DFT results

PET-MAD-S 1.6 (machine-learned potential) gives Au2 S2 Si1 Te2 Zn1 in C2, monoclinic (remark: without LO-TO splitting) a highest-frequency Γ mode without LO–TO splitting of 466 cm⁻¹.
GGA-PBEsol gives the Y-Au-Pd compound Y2AuPd3 in P4mm, tetragonal (+1.5% uniaxial strain along [100], other dimensions held) a strain energy per atom of 1.822 meV/atom and a uniaxial stress σ (positive in tension) of 2.031 GPa.
LDA predicts that the lead cadmium bromide Pb2CdBr6 in P-31m, trigonal has a mean atomic volume of 30.0 Å³/atom.
r²SCAN+rVV10 predicts that R-Nb2O5 in C2/m, monoclinic (+0.75% biaxial strain in the (100) plane) has a hole effective mass (harmonic mean over directions) of 1.921 m_e, a strain energy per atom of 1.186 meV/atom and a half-trace of the in-plane stress tensor (compression negative) of 1.757 GPa.